When a film, in (001) orientation, of RuNiSi (film thickness ~10 Å, plane indexed on the ordered lattice, Co replacing the outermost Ni atoms) is calculated with DFT-r2SCAN, the electronic DOS in a window of about ±0.2 eV centered on the Fermi energy is 0.640 states/eV per atom, the spin polarization near the Fermi level is -12.44 % and the highest spin magnetic moment among all atomic sites is 1.880 μB.
We ran DFT-r2SCAN on the (001) MnCo2 surface (Cmcm, orthorhombic) (3.9 Å thick) and found that its electronic DOS in a window of about ±0.2 eV centered on the Fermi energy is 0.543 states/eV per atom, its spin polarization near the Fermi level is -42.66 % and its highest spin magnetic moment among all atomic sites is 3.824 μB.
When the (101) Al8Si surface (I4/mmm, tetragonal) (7.2 Å thick) is calculated with DFT-PBEsol (remark: doubtful), the electronic DOS in a window of about ±0.2 eV centered on the Fermi energy is 0.477 states/eV per atom.
When the (11-20) surface of BaPtAl2 (R3m) (10.9 Å film) is calculated with DFT-PBEsol (remark: doubtful), the electronic DOS in a window of about ±0.2 eV centered on the Fermi energy is 0.636 states/eV per atom.
When SrPtAgGa2 (P4/nmm) is calculated with HSE12s, the electronic DOS in a window of about ±0.2 eV centered on the Fermi energy is 0.459 states/eV per atom.
When TiNi5Cu2 (I4/mmm, tetragonal) is calculated with DFT-r2SCAN, the electronic DOS in a window of about ±0.2 eV centered on the Fermi energy is 0.686 states/eV per atom.
We ran DFT (LDA) on AuCuIn (I4mm, tetragonal) and found that its electronic DOS in a window of about ±0.2 eV centered on the Fermi energy is 0.290 states/eV per atom and its Fermi velocity averaged over the Fermi surface is 11.35 10⁵ m/s.
We ran r2SCAN+SOC on the (010) Ti2In surface (Cmcm, orthorhombic) (14.4 Å thick) and found that its electronic DOS in a window of about ±0.2 eV centered on the Fermi energy is 1.161 states/eV per atom.
We ran DFT-r2SCAN on the (110) MnCo2Ga3 surface (P4/mmm, tetragonal) (3.9 Å thick) and found that its electronic DOS in a window of about ±0.2 eV centered on the Fermi energy is 0.529 states/eV per atom, its spin polarization near the Fermi level is -44.11 % and its highest spin magnetic moment among all atomic sites is 4.089 μB.
When the (110) Mg4La5Al surface (P4/mmm, tetragonal) (8.2 Å thick) is calculated with HSE12s, the electronic DOS in a window of about ±0.2 eV centered on the Fermi energy is 0.766 states/eV per atom.
When a film, in (010) orientation, of Mg2CuNiGe2 (~12 Å thick ({001} of the parent tetragonal lattice)) is calculated with mBEEF, the electronic DOS in a window of about ±0.2 eV centered on the Fermi energy is 0.524 states/eV per atom.
We ran vdW-DF2 on the (100) V5Mo2 surface (C2/m, monoclinic) (9.0 Å thick) and found that its electronic DOS in a window of about ±0.2 eV centered on the Fermi energy is 1.068 states/eV per atom.
When the (110) VNiGe surface (Pnma, orthorhombic) (7.7 Å thick) is calculated with DFT-HSE06, the electronic DOS in a window of about ±0.2 eV centered on the Fermi energy is 0.460 states/eV per atom.
We ran HISS on Co2Ni3Al2 (C2/m, monoclinic) and found that its electronic DOS in a window of about ±0.2 eV centered on the Fermi energy is 0.285 states/eV per atom and its spin polarization near the Fermi level is -13.93 %.
We ran optB88-vdW on the (10-10) surface of Zr6RuIn (R-3) (9.3 Å film) and found that its electronic DOS in a window of about ±0.2 eV centered on the Fermi energy is 1.177 states/eV per atom.
When Hf6Sn2Ge (P-62m, hexagonal) is calculated with DFT-r2SCAN, the electronic DOS in a window of about ±0.2 eV centered on the Fermi energy is 0.334 states/eV per atom.
When Mn4CoAl5 (P4/mmm) is calculated with r2SCAN+rVV10, the electronic DOS in a window of about ±0.2 eV centered on the Fermi energy is 0.449 states/eV per atom, the spin polarization near the Fermi level is -35.29 % and the highest spin magnetic moment among all atomic sites is 2.867 μB.
When TiTaNbRu3 (P4mm) is calculated with DFT-PBEsol, the electronic DOS in a window of about ±0.2 eV centered on the Fermi energy is 0.793 states/eV per atom, the Hill-averaged shear modulus G_H is 92.32 GPa, the aggregate Young's modulus Y (VRH) is 246.0 GPa, the elastic modulus C11 is 408.1 GPa, the elastic modulus C12 is 146.2 GPa and the elastic modulus C13 is 187.7 GPa.
When a (110) film of Ti3W2Zn (about 9 Å thick, with Zr for the outermost Ti) is calculated with HSEsol, the electronic DOS in a window of about ±0.2 eV centered on the Fermi energy is 0.736 states/eV per atom.
We ran DFT-r2SCAN on the (110) Y2ZrAs3 surface (I4/mmm, tetragonal) (11.3 Å thick) and found that its electronic DOS in a window of about ±0.2 eV centered on the Fermi energy is 0.278 states/eV per atom.
When calcium-intercalated graphite (CaC6) is calculated with DFT-HSE06, the electronic DOS in a window of about ±0.2 eV centered on the Fermi energy is 0.172 states/eV per atom.
When the (10-10) surface of Cu3Zn (P63/mmc) (8.8 Å film) is calculated with DFT-r2SCAN, the electronic DOS in a window of about ±0.2 eV centered on the Fermi energy is 0.317 states/eV per atom.
We ran DFT-PBEsol on LuNiAl2 (Cmcm, orthorhombic) and found that its electronic DOS in a window of about ±0.2 eV centered on the Fermi energy is 0.416 states/eV per atom.
We ran rev-vdW-DF2 on a film, in (110) orientation, of MgYPdAu (≈12 Å thick, Au → Ag substitution at the outermost Au sites) and found that its electronic DOS in a window of about ±0.2 eV centered on the Fermi energy is 0.609 states/eV per atom.